r2SCAN meta-GGA gives Y4PtAsSe2 [#10] an avg. Bader charge (Y) of 1.79 e, an avg. Bader charge (Pt) of -2.23 e, an avg. Bader charge (As) of -1.92 e and an avg. Bader charge (Se) of -1.51 e.

r2SCAN meta-GGA predicts that CaSc3Pd4 [#123] has an avg. Bader charge (Ca) of 1.32 e, an avg. Bader charge (Sc) of 1.60 e and an avg. Bader charge (Pd) of -1.53 e.

r2SCAN meta-GGA gives MoRhPt4 [#12] an avg. Bader charge (Mo) of 1.24 e, an avg. Bader charge (Rh) of 0.10 e and an avg. Bader charge (Pt) of -0.33 e.

r2SCAN+rVV10 predicts that K3NpV2Se6 [C2/m] has an avg. Bader charge (K) of 0.78 e, an avg. Bader charge (Np) of 1.86 e, an avg. Bader charge (V) of 1.37 e and an avg. Bader charge (Se) of -1.16 e.